## amorphous In-Ga-Zn oxide (In:Ga:Zn = 2:2:1), interstitial H (charge 0; as H on metal; nearest metals Zn at 2.0 Å, Zn at 2.1 Å, Ga at 2.8 Å, Zn at 2.9 Å and Ga at 3.0 Å)
HSE06 results
remark: not checked against measurements; a learned potential made the glass
energy of this form relative to the mean of the charge states either side, positive when it is never stable, counting only the hydride at -1: 1.79 eV

## a-InGaZnO (In:Ga:Zn = 2:3:1), O vacancy holding one H (charge 0; as H on metal; the missing O was bonded to 1 In, 2 Ga and 1 Zn; nearest metals Ga at 1.8 Å, Ga at 2.2 Å, In at 2.4 Å, Zn at 2.9 Å and Ga at 3.6 Å)
HSE06 results
remark: not checked against measurements; a learned potential made the glass; a separate and much higher structure than the next lower charge's; it may ionize in a larger cell
excess energy over the mean of the next higher and next lower charge states (positive means never the ground state): 3.29 eV